## amorphous form of InGaZnO₄, Ga atom (bonded to 5 O; 3.85 Å from the defect) at an O vacancy holding two H (charge +2; as one H on metal and a hydroxyl; the missing O was bonded to 2 In, 1 Ga and 1 Zn; nearest metals Ga at 2.0 Å, In at 2.2 Å, Zn at 2.5 Å, In at 2.5 Å and Zn at 3.2 Å)
LAK on r²SCAN geometries results
remark: such values missed their lab check; a learned potential made the glass
⁷¹Ga C_Q: -15.7 MHz